[HISS] an O vacancy with added 2 H near the interface of amorphous HfO2 on amorphous InGaZnO4, 2.4 Å into the amorphous InGaZnO4 from interface 1 (remark: one site in one model; includes a wider rearrangement of the stack; a lower structure may be missing; the passivant doesn't stay bonded at the defect; not checked against measurements): binding energy (positive if bound) relative to 2 free H atoms (Fermi level at the VBM of amorphous InGaZnO4) = 12.14 eV, binding energy (positive if bound) relative to 2 free H atoms (Fermi level at mid-gap of amorphous InGaZnO4) = 8.58 eV, binding energy (positive if bound) relative to 2 free H atoms (Fermi level at the CBM of amorphous InGaZnO4) = 5.03 eV
[HSE06 hybrid DFT] defect complex V_O + 2 H near the heterointerface of an amorphous HfO2 film on amorphous In3GaZn2O8, 0.5 Å into the amorphous In3GaZn2O8 from interface 1 (remark: one site in one model; a lower structure may be missing; the passivant doesn't stay bonded at the defect; a nearby site is lower; a lower state of another sort isn't counted; includes a wider rearrangement of the stack; not checked against measurements): binding energy (positive if bound) relative to 2 free H atoms (Fermi level at the VBM of amorphous In3GaZn2O8) = 8.71 eV, binding energy (positive if bound) relative to 2 free H atoms (Fermi level at mid-gap of amorphous In3GaZn2O8) = 6.45 eV
[r2SCAN meta-GGA] Ga vacancy with added 2 H near the interface of amorphous SiO2 on amorphous InGaZnO4 (model 2), 2.4 Å into the amorphous InGaZnO4 from interface 1 (remark: one site in one model; the defect moves or rebonds away from this site; includes a wider rearrangement of the stack; not checked against measurements): binding energy (positive if bound) relative to 2 free H atoms (charge 0 before and after) = 8.32 eV, binding energy (positive if bound) relative to 2 free H atoms (charge -1 before and after) = 9.02 eV, binding energy (positive if bound) relative to 2 free H atoms (Fermi level at the CBM of amorphous InGaZnO4) = 7.95 eV
[HSE06 hybrid DFT] an O vacancy with added 2 H near the interface of amorphous HfO2 on amorphous In2O3, 0.6 Å into the amorphous In2O3 from interface 1 (remark: one site in one model; a lower structure may be missing; the passivant doesn't stay bonded at the defect; includes a wider rearrangement of the stack; not checked against measurements): binding energy (positive if bound) relative to 2 free H atoms (Fermi level at the VBM of amorphous In2O3) = 12.33 eV, binding energy (positive if bound) relative to 2 free H atoms (Fermi level at mid-gap of amorphous In2O3) = 10.29 eV, binding energy (positive if bound) relative to 2 free H atoms (Fermi level at the CBM of amorphous In2O3) = 8.26 eV
[HISS] defect complex V_O + 2 H near the heterointerface of an amorphous HfO2 film on amorphous InGaZn4O7, 0.9 Å into the amorphous InGaZn4O7 from interface 2 (remark: one site in one model; a nearby site is lower; a lower state of another sort isn't counted; a lower structure may be missing; includes a wider rearrangement of the stack; not checked against measurements): binding energy (positive if bound) relative to 2 free H atoms (charge +2 before and after) = 8.17 eV
[HISS] defect complex V_O + 2 H near the heterointerface of an amorphous Al2O3 film on amorphous InGaZn4O7, 0.2 Å into the amorphous Al2O3 from interface 1 (remark: one site in one model; its depth differs with its charge; not checked against measurements): binding energy (positive if bound) relative to 2 free H atoms (Fermi level at the CBM of amorphous InGaZn4O7) = 5.49 eV
[r2SCAN meta-GGA] an O vacancy with added 2 H near the interface of amorphous Al2O3 on amorphous SiO2, 2.1 Å into the amorphous Al2O3 from interface 1 (remark: one site in one model; not checked against measurements): binding energy (positive if bound) relative to 2 free H atoms (charge +1 before and after) = 4.23 eV, binding energy (positive if bound) relative to 2 free H atoms (charge 0 before and after) = 5.87 eV, binding energy (positive if bound) relative to 2 free H atoms (Fermi level at the CBM of amorphous Al2O3) = 5.87 eV
[r2SCAN meta-GGA] defect complex V_O + 2 H near the heterointerface of an amorphous HfO2 film on amorphous SiO2, 0.3 Å into the amorphous HfO2 from interface 1 (remark: one site in one model; not checked against measurements): binding energy (positive if bound) relative to 2 free H atoms (charge +1 before and after) = 4.19 eV, binding energy (positive if bound) relative to 2 free H atoms (charge 0 before and after) = 5.32 eV, binding energy (positive if bound) relative to 2 free H atoms (Fermi level at the CBM of amorphous HfO2) = 6.82 eV
[r2SCAN meta-GGA] an O vacancy with added 2 H near the interface of amorphous Al2O3 on amorphous InGaZnO4, 2.0 Å into the amorphous Al2O3 from interface 2 (remark: one site in one model; a lower structure may be missing; the passivant doesn't stay bonded at the defect; includes a wider rearrangement of the stack; an unsure charge correction; its depth differs with its charge; not checked against measurements): binding energy (positive if bound) relative to 2 free H atoms (Fermi level at the VBM of amorphous InGaZnO4) = 8.28 eV, binding energy (positive if bound) relative to 2 free H atoms (Fermi level at mid-gap of amorphous InGaZnO4) = 6.77 eV, binding energy (positive if bound) relative to 2 free H atoms (Fermi level at the CBM of amorphous InGaZnO4) = 5.26 eV
[HSE06 hybrid DFT] a Si vacancy with added 2 H near the interface of Si3N4 on Si(001), 3.8 Å into the Si from interface 1 (remark: one site in one model; not checked against measurements): binding energy (positive if bound) relative to 2 free H atoms (charge +1 before and after) = 5.91 eV
[r2SCAN meta-GGA] V_O + 2H near the interface of a-Al2O3 on bixbyite In2O3(001), 7.3 Å into the bixbyite In2O3 from interface 1 (remark: one site in one model; not checked against measurements): binding energy (positive if bound) relative to 2 free H atoms (charge +2 before and after) = 5.00 eV, binding energy (positive if bound) relative to 2 free H atoms (Fermi level at the CBM of bixbyite In2O3) = 5.00 eV
[HISS] defect complex V_O + 2 H near the heterointerface of an amorphous Al2O3 film on amorphous InGa3Zn2O8, 0.7 Å into the amorphous Al2O3 from interface 1 (remark: one site in one model; includes a wider rearrangement of the stack; not checked against measurements): binding energy (positive if bound) relative to 2 free H atoms (charge +1 before and after) = 4.09 eV, binding energy (positive if bound) relative to 2 free H atoms (charge 0 before and after) = 6.14 eV
[r2SCAN meta-GGA] an O vacancy with added 2 H near the interface of amorphous HfO2 on amorphous InGa3Zn2O8, 0.2 Å into the amorphous HfO2 from interface 1 (remark: one site in one model; includes a wider rearrangement of the stack; a lower structure may be missing; not checked against measurements): binding energy (positive if bound) relative to 2 free H atoms (charge +2 before and after) = 4.37 eV
[r2SCAN meta-GGA] Si vacancy with added 2 H near the interface of SiO2 on 4H-SiC(11-20), 2.3 Å into the 4H-SiC from interface 1 (remark: one site in one model; the defect moves or rebonds away from this site; not checked against measurements): binding energy (positive if bound) relative to 2 free H atoms (charge -1 before and after) = 8.06 eV, binding energy (positive if bound) relative to 2 free H atoms (Fermi level at mid-gap of 4H-SiC) = 7.36 eV